Simulation summary

- Pd2Cu(001) slab (I4/mmm), 11.0 Å slab: HISS calculated band gap Eg 0.00 eV
- CdS (P42/mnm): HSE06 hybrid DFT calculated band gap Eg 2.27 eV [measured: CdS (hexagonal, P63mc): band gap 2.53 eV]